Computed values

BiAl3O6 in P-31m by r2SCAN+rVV10 -> formation energy -2.72 eV atom⁻¹
BaRuO4 in I41/amd by r²SCAN -> formation energy -1.76 eV atom⁻¹
monoclinic Ge5Se4S in Cm by r2SCAN+rVV10 -> formation energy -0.19 eV atom⁻¹
monoclinic Ge2ON2 in C2/c by r²SCAN -> formation energy -0.56 eV atom⁻¹
cubic PdBe2 in Fd-3m by GGA-PBEsol -> formation energy -0.42 eV atom⁻¹
triclinic Li22Mg5Mn4N18 in P1 by r2SCANh -> formation energy -0.61 eV atom⁻¹
monoclinic Y2PtP2S in Pm by r2SCAN+rVV10 -> formation energy -1.57 eV atom⁻¹
CdAlSbSe in Pca21 by r2SCAN+rVV10 -> formation energy -0.51 eV atom⁻¹